Compound & Space group & Case & Method & Computed widest band gap in the vicinity of the Fermi level [eV] & Computed HOMO-LUMO energy gap ΔE$_{HL}$ [eV] \\
\hline
InSiTe3 & P-31m & - & r²SCANh & 1.037 & 1.037 \\
Ca4Al6O13 & I-43m & Ag substituting for Ca, 1 in 8 & rSCAN & 3.581 & 0.000 \\